Ca-Y-Ir compound CaYIr4 (F-43m)
functional: DFT (r2SCAN)
colour CIELAB (L*): 87
colour CIELAB (a*): 0.00
colour CIELAB (b*): 1
colour CIELAB (C*): 1

Ti-Pt-Bi compound TiPtBi (R-3m)
functional: r2SCAN+rVV10
colour CIELAB (L*): 77
colour CIELAB (a*): 0.00
colour CIELAB (b*): 1
colour CIELAB (C*): 1

copper titanium tantalum sulfide (Cu6TiTaS8) (P-4m2)
functional: DFT (r2SCAN)
colour CIELAB (L*): 54
colour CIELAB (a*): 2
colour CIELAB (b*): -13
colour CIELAB (C*): 13

potassium yttrium copper sulfide (KYCuS3) (P2_1/m)
functional: r2SCAN+rVV10
colour CIELAB (L*): 42
colour CIELAB (a*): 7
colour CIELAB (b*): -2
colour CIELAB (C*): 7

Ba-Rh-Pd-Al compound BaRhPdAl5 (Imm2)
functional: DFT (r2SCAN)
colour CIELAB (L*): 77
colour CIELAB (a*): 4
colour CIELAB (b*): 5
colour CIELAB (C*): 6

K-Au-Sn compound KAu4Sn6 (Fddd)
functional: DFT (r2SCAN)
colour CIELAB (L*): 84
colour CIELAB (a*): 1
colour CIELAB (b*): 3
colour CIELAB (C*): 3

V-Ni-Rh compound V2Ni3Rh3 (Pmmm)
functional: DFT (r2SCAN)
colour CIELAB (L*): 87
colour CIELAB (a*): 0.00
colour CIELAB (b*): 0.00
colour CIELAB (C*): 0.00

Ta-Sn compound TaSn2 (Fddd)
functional: DFT (r2SCAN)
colour CIELAB (L*): 76
colour CIELAB (a*): -1
colour CIELAB (b*): 2
colour CIELAB (C*): 2

AsTe (P-3m1)
functional: r2SCAN+rVV10
colour CIELAB (L*): 91
colour CIELAB (a*): -1
colour CIELAB (b*): -1
colour CIELAB (C*): 2

GeAs (I4mm)
functional: DFT (r2SCAN)
colour CIELAB (L*): 82
colour CIELAB (a*): -4
colour CIELAB (b*): -4
colour CIELAB (C*): 6

Ca-Au-Zn compound CaAu2Zn9 (I4_1/amd)
functional: DFT (r2SCAN)
colour CIELAB (L*): 86
colour CIELAB (a*): 1
colour CIELAB (b*): 0.00
colour CIELAB (C*): 1

RbKAu2Te2 (P-3m1)
functional: r2SCAN+rVV10
colour CIELAB (L*): 55
colour CIELAB (a*): 1
colour CIELAB (b*): -4
colour CIELAB (C*): 4

CaPd5Sn3 (Cmcm)
functional: DFT (r2SCAN)
colour CIELAB (L*): 82
colour CIELAB (a*): 0.00
colour CIELAB (b*): 7
colour CIELAB (C*): 7

Sr2Cu4SnAs3 (P-4m2)
functional: DFT (r2SCAN)
colour CIELAB (L*): 64
colour CIELAB (a*): 5
colour CIELAB (b*): -7
colour CIELAB (C*): 9

tantalum niobium phosphide (Ta2NbP) (Cmcm)
functional: DFT (r2SCAN)
colour CIELAB (L*): 78
colour CIELAB (a*): 2
colour CIELAB (b*): 2
colour CIELAB (C*): 2

Zr2AgN (Cmcm)
functional: DFT (r2SCAN)
colour CIELAB (L*): 78
colour CIELAB (a*): 2
colour CIELAB (b*): 7
colour CIELAB (C*): 7

Sc-Mg-Ni compound Sc3MgNi8 (R3m)
functional: DFT (r2SCAN)
colour CIELAB (L*): 81
colour CIELAB (a*): 3
colour CIELAB (b*): 5
colour CIELAB (C*): 5

Y-Mo-Al compound YMo2Al4 (I4/mmm)
functional: DFT (r2SCAN)
colour CIELAB (L*): 75
colour CIELAB (a*): 4
colour CIELAB (b*): 2
colour CIELAB (C*): 5

lanthanum magnesium aluminum oxide (La3MgAl2O9) (P-3m1)
functional: DFT (r2SCAN)
colour CIELAB (L*): 34
colour CIELAB (a*): -4
colour CIELAB (b*): -6
colour CIELAB (C*): 7

LaCu2Sb2O4Se2 (I4/mmm)
functional: r2SCAN+rVV10
colour CIELAB (L*): 56
colour CIELAB (a*): -4
colour CIELAB (b*): 1
colour CIELAB (C*): 4

Ba-Mg-Zn compound BaMg4Zn9 (I4/mcm)
functional: DFT (r2SCAN)
colour CIELAB (L*): 86
colour CIELAB (a*): 0.00
colour CIELAB (b*): -3
colour CIELAB (C*): 3

U2PH2S (P-3m1)
functional: DFT (r2SCAN)
colour CIELAB (L*): 62
colour CIELAB (a*): -4
colour CIELAB (b*): -8
colour CIELAB (C*): 9

Hf3B3C (Cmcm)
functional: DFT (r2SCAN)
colour CIELAB (L*): 74
colour CIELAB (a*): 0.00
colour CIELAB (b*): -1
colour CIELAB (C*): 1

lanthanum nickel antimonide (La4Ni3Sb8) (I-42m)
functional: r2SCAN+rVV10
colour CIELAB (L*): 71
colour CIELAB (a*): 2
colour CIELAB (b*): 3
colour CIELAB (C*): 4

Sc-Zr-Rh compound ScZr2Rh (I4/mmm)
functional: DFT (r2SCAN)
colour CIELAB (L*): 79
colour CIELAB (a*): 0.00
colour CIELAB (b*): 5
colour CIELAB (C*): 5

nickel platinum silicide (Ni2PtSi4) (R-3m)
functional: DFT (r2SCAN)
colour CIELAB (L*): 72
colour CIELAB (a*): 5
colour CIELAB (b*): 2
colour CIELAB (C*): 6

Zr-Ti-Ir-In compound Zr2TiIr2In3 (Amm2)
functional: DFT (r2SCAN)
colour CIELAB (L*): 80
colour CIELAB (a*): 2
colour CIELAB (b*): 4
colour CIELAB (C*): 4

Ca-Al-Sn compound CaAlSn2 (I4/mmm)
functional: DFT (r2SCAN)
colour CIELAB (L*): 78
colour CIELAB (a*): -1
colour CIELAB (b*): -5
colour CIELAB (C*): 5

CrMnRh2 (P4/mmm)
functional: DFT (r2SCAN)
colour CIELAB (L*): 81
colour CIELAB (a*): 1
colour CIELAB (b*): -4
colour CIELAB (C*): 5

Zr-W-Ga compound Zr6WGa2 (P-62m)
functional: DFT (r2SCAN)
colour CIELAB (L*): 78
colour CIELAB (a*): 0.00
colour CIELAB (b*): 4
colour CIELAB (C*): 4

V-W-Mo compound VW4Mo (P-3m1)
functional: DFT (r2SCAN)
colour CIELAB (L*): 79
colour CIELAB (a*): 2
colour CIELAB (b*): 1
colour CIELAB (C*): 2

pyrite-type PtSb2
functional: DFT (r2SCAN)
colour CIELAB (L*): 81
colour CIELAB (a*): -1
colour CIELAB (b*): -1
colour CIELAB (C*): 2